Simulation summary

Calculations on the Sc–Xe pair (neutral atoms, isolated) (lowest-energy electronic state found) with scalar-relativistic r²SCAN yield an energy of the next electron configuration found above the lowest at 0.35 Å separation of 0.29 eV, an energy of the next electron configuration found above the lowest at 0.6 Å separation of 0.27 eV, an energy of the next electron configuration found above the lowest at 0.9 Å separation of 0.88 eV, an energy of the next electron configuration found above the lowest at 1 Å separation of 0.27 eV, an energy of the next electron configuration found above the lowest at 1.1 Å separation of 0.90 eV and an energy of the next electron configuration found above the lowest at 1.2 Å separation of 0.27 eV.

With scalar-relativistic r²SCAN, we obtain for an isolated pair of neutral Ag and In atoms (lowest electronic state found) an energy of the next electron configuration found above the lowest at 2.2 Å separation of 0.98 eV.

With scalar-relativistic r²SCAN, we obtain for the Ga–Ta pair (neutral atoms, isolated) (lowest-energy electronic state found) an energy of the next electron configuration found above the lowest at 0.35 Å separation of 0.06 eV, an energy of the next electron configuration found above the lowest at 0.6 Å separation of 0.15 eV, an energy of the next electron configuration found above the lowest at 0.7 Å separation of 0.38 eV, an energy of the next electron configuration found above the lowest at 0.8 Å separation of 0.02 eV, an energy of the next electron configuration found above the lowest at 0.9 Å separation of 0.51 eV and an energy of the next electron configuration found above the lowest at 1 Å separation of 0.69 eV.

With scalar-relativistic r²SCAN, we obtain for the O–As pair (neutral atoms, isolated) (lowest-energy electronic state found) an energy of the next electron configuration found above the lowest at 0.15 Å separation of 0.58 eV, an energy of the next electron configuration found above the lowest at 0.2 Å separation of 0.16 eV, an energy of the next electron configuration found above the lowest at 0.25 Å separation of 0.02 eV, an energy of the next electron configuration found above the lowest at 0.3 Å separation of 0.40 eV, an energy of the next electron configuration found above the lowest at 0.35 Å separation of 0.52 eV and an energy of the next electron configuration found above the lowest at 0.4 Å separation of 0.75 eV.

Calculations on the Ag–Ta pair (neutral atoms, isolated) (lowest-energy electronic state found) with scalar-relativistic r²SCAN yield an energy of the next electron configuration found above the lowest at 1.6 Å separation of 0.53 eV, an energy of the next electron configuration found above the lowest at 1.8 Å separation of 0.18 eV, an energy of the next electron configuration found above the lowest at 2.2 Å separation of 0.07 eV and an energy of the next electron configuration found above the lowest at 2.4 Å separation of 0.08 eV.

With scalar-relativistic r²SCAN, we obtain for an isolated pair of neutral Sc and Tc atoms (lowest electronic state found) an energy of the next electron configuration found above the lowest at 1.8 Å separation of 0.44 eV and an energy of the next electron configuration found above the lowest at 2 Å separation of 0.51 eV.

Calculations on an isolated pair of neutral Mn atoms (lowest electronic state found) with scalar-relativistic r²SCAN yield an energy of the next electron configuration found above the lowest at 1.5 Å separation of 0.54 eV, an energy of the next electron configuration found above the lowest at 1.6 Å separation of 0.12 eV, an energy of the next electron configuration found above the lowest at 1.8 Å separation of 0.09 eV, an energy of the next electron configuration found above the lowest at 2 Å separation of 0.12 eV, an energy of the next electron configuration found above the lowest at 2.2 Å separation of 0.33 eV and an energy of the next electron configuration found above the lowest at 2.4 Å separation of 0.30 eV.

With scalar-relativistic r²SCAN, we obtain for an isolated pair of neutral H and Os atoms (lowest electronic state found) an energy of the next electron configuration found above the lowest at 0.8 Å separation of 0.02 eV, an energy of the next electron configuration found above the lowest at 0.9 Å separation of 0.03 eV, an energy of the next electron configuration found above the lowest at 1 Å separation of 0.02 eV, an energy of the next electron configuration found above the lowest at 1.1 Å separation of 0.01 eV and an energy of the next electron configuration found above the lowest at 1.3 Å separation of 0.02 eV.

With scalar-relativistic r²SCAN, we obtain for the Mn–Fe pair (neutral atoms, isolated) (lowest-energy electronic state found) an energy of the next electron configuration found above the lowest at 0.2 Å separation of 0.22 eV, an energy of the next electron configuration found above the lowest at 0.25 Å separation of 0.27 eV, an energy of the next electron configuration found above the lowest at 0.3 Å separation of 0.09 eV, an energy of the next electron configuration found above the lowest at 0.5 Å separation of 0.24 eV, an energy of the next electron configuration found above the lowest at 0.6 Å separation of 0.34 eV and an energy of the next electron configuration found above the lowest at 0.7 Å separation of 0.27 eV.

With scalar-relativistic r²SCAN, we obtain for the Fe–Zr pair (neutral atoms, isolated) (lowest-energy electronic state found) an energy of the next electron configuration found above the lowest at 0.4 Å separation of 0.86 eV, an energy of the next electron configuration found above the lowest at 0.45 Å separation of 0.01 eV, an energy of the next electron configuration found above the lowest at 0.5 Å separation of 0.75 eV, an energy of the next electron configuration found above the lowest at 0.6 Å separation of 0.24 eV, an energy of the next electron configuration found above the lowest at 1.1 Å separation of 0.87 eV and an energy of the next electron configuration found above the lowest at 1.2 Å separation of 0.76 eV.

With scalar-relativistic r²SCAN, we obtain for an isolated pair of neutral S and Ru atoms (lowest electronic state found) an energy of the next electron configuration found above the lowest at 0.25 Å separation of 0.07 eV, an energy of the next electron configuration found above the lowest at 0.3 Å separation of 0.09 eV, an energy of the next electron configuration found above the lowest at 0.35 Å separation of 0.50 eV, an energy of the next electron configuration found above the lowest at 0.4 Å separation of 0.88 eV, an energy of the next electron configuration found above the lowest at 0.45 Å separation of 0.50 eV and an energy of the next electron configuration found above the lowest at 0.5 Å separation of 0.42 eV.

With scalar-relativistic r²SCAN, we obtain for an isolated pair of neutral B and Cs atoms (lowest electronic state found) an energy of the next electron configuration found above the lowest at 0.35 Å separation of 0.36 eV, an energy of the next electron configuration found above the lowest at 0.5 Å separation of 0.29 eV, an energy of the next electron configuration found above the lowest at 0.6 Å separation of 0.09 eV, an energy of the next electron configuration found above the lowest at 0.7 Å separation of 0.33 eV, an energy of the next electron configuration found above the lowest at 0.8 Å separation of 0.28 eV and an energy of the next electron configuration found above the lowest at 0.9 Å separation of 0.52 eV.

With scalar-relativistic r²SCAN, we obtain for the Li–Zr pair (neutral atoms, isolated) (lowest-energy electronic state found) an energy of the next electron configuration found above the lowest at 0.25 Å separation of 0.90 eV, an energy of the next electron configuration found above the lowest at 0.3 Å separation of 0.58 eV, an energy of the next electron configuration found above the lowest at 0.35 Å separation of 0.13 eV, an energy of the next electron configuration found above the lowest at 0.4 Å separation of 0.41 eV, an energy of the next electron configuration found above the lowest at 0.45 Å separation of 0.78 eV and an energy of the next electron configuration found above the lowest at 0.5 Å separation of 0.82 eV.

With scalar-relativistic r²SCAN, we obtain for the V–Cs pair (neutral atoms, isolated) (lowest-energy electronic state found) an energy of the next electron configuration found above the lowest at 2.6 Å separation of 0.24 eV and an energy of the next electron configuration found above the lowest at 2.8 Å separation of 0.02 eV.

With scalar-relativistic r²SCAN, we obtain for an isolated pair of neutral F and V atoms (lowest electronic state found) an energy of the next electron configuration found above the lowest at 0.7 Å separation of 0.59 eV, an energy of the next electron configuration found above the lowest at 0.8 Å separation of 0.32 eV, an energy of the next electron configuration found above the lowest at 0.9 Å separation of 0.09 eV, an energy of the next electron configuration found above the lowest at 1 Å separation of 0.31 eV, an energy of the next electron configuration found above the lowest at 1.1 Å separation of 0.33 eV and an energy of the next electron configuration found above the lowest at 1.2 Å separation of 0.12 eV.

Calculations on an isolated pair of neutral Hf and Pb atoms (lowest electronic state found) with scalar-relativistic r²SCAN yield an energy of the next electron configuration found above the lowest at 0.5 Å separation of 0.18 eV, an energy of the next electron configuration found above the lowest at 0.6 Å separation of 0.07 eV, an energy of the next electron configuration found above the lowest at 0.7 Å separation of 0.54 eV, an energy of the next electron configuration found above the lowest at 0.8 Å separation of 0.56 eV, an energy of the next electron configuration found above the lowest at 0.9 Å separation of 0.63 eV and an energy of the next electron configuration found above the lowest at 1 Å separation of 0.61 eV.

With scalar-relativistic r²SCAN, we obtain for an isolated pair of neutral Fe and Te atoms (lowest electronic state found) an energy of the next electron configuration found above the lowest at 1 Å separation of 0.11 eV, an energy of the next electron configuration found above the lowest at 1.1 Å separation of 0.84 eV, an energy of the next electron configuration found above the lowest at 1.2 Å separation of 0.87 eV, an energy of the next electron configuration found above the lowest at 1.3 Å separation of 0.76 eV, an energy of the next electron configuration found above the lowest at 1.4 Å separation of 0.18 eV and an energy of the next electron configuration found above the lowest at 1.5 Å separation of 0.02 eV.

Calculations on the Kr–Mo pair (neutral atoms, isolated) (lowest-energy electronic state found) with scalar-relativistic r²SCAN yield an energy of the next electron configuration found above the lowest at 1.1 Å separation of 0.29 eV, an energy of the next electron configuration found above the lowest at 1.2 Å separation of 0.47 eV, an energy of the next electron configuration found above the lowest at 1.3 Å separation of 0.03 eV, an energy of the next electron configuration found above the lowest at 1.4 Å separation of 0.35 eV, an energy of the next electron configuration found above the lowest at 1.5 Å separation of 0.82 eV and an energy of the next electron configuration found above the lowest at 1.8 Å separation of 0.82 eV.

With scalar-relativistic r²SCAN, we obtain for the V–Ir pair (neutral atoms, isolated) (lowest-energy electronic state found) an energy of the next electron configuration found above the lowest at 1.8 Å separation of 0.03 eV.

Calculations on an isolated pair of neutral Ga and Br atoms (lowest electronic state found) with scalar-relativistic r²SCAN yield an energy of the next electron configuration found above the lowest at 0.45 Å separation of 0.47 eV, an energy of the next electron configuration found above the lowest at 0.5 Å separation of 0.68 eV, an energy of the next electron configuration found above the lowest at 0.6 Å separation of 0.06 eV and an energy of the next electron configuration found above the lowest at 0.7 Å separation of 0.75 eV.

Calculations on the Cl–Bi pair (neutral atoms, isolated) (lowest-energy electronic state found) with scalar-relativistic r²SCAN yield an energy of the next electron configuration found above the lowest at 0.4 Å separation of 0.73 eV, an energy of the next electron configuration found above the lowest at 0.45 Å separation of 0.60 eV, an energy of the next electron configuration found above the lowest at 0.5 Å separation of 0.30 eV, an energy of the next electron configuration found above the lowest at 0.6 Å separation of 0.01 eV and an energy of the next electron configuration found above the lowest at 0.7 Å separation of 0.66 eV.

With scalar-relativistic r²SCAN, we obtain for the Fe–Hg pair (neutral atoms, isolated) (lowest-energy electronic state found) an energy of the next electron configuration found above the lowest at 1.8 Å separation of 0.14 eV, an energy of the next electron configuration found above the lowest at 2 Å separation of 0.03 eV, an energy of the next electron configuration found above the lowest at 2.2 Å separation of 0.04 eV, an energy of the next electron configuration found above the lowest at 2.4 Å separation of 0.06 eV and an energy of the next electron configuration found above the lowest at 2.6 Å separation of 0.01 eV.

With scalar-relativistic r²SCAN, we obtain for the Se–Zr pair (neutral atoms, isolated) (lowest-energy electronic state found) an energy of the next electron configuration found above the lowest at 2.2 Å separation of 0.09 eV.

Calculations on the Zn–Tl pair (neutral atoms, isolated) (lowest-energy electronic state found) with scalar-relativistic r²SCAN yield an energy of the next electron configuration found above the lowest at 0.35 Å separation of 0.49 eV, an energy of the next electron configuration found above the lowest at 1 Å separation of 0.12 eV, an energy of the next electron configuration found above the lowest at 1.2 Å separation of 1 eV, an energy of the next electron configuration found above the lowest at 1.3 Å separation of 0.55 eV, an energy of the next electron configuration found above the lowest at 1.4 Å separation of 0.16 eV and an energy of the next electron configuration found above the lowest at 1.5 Å separation of 0.18 eV.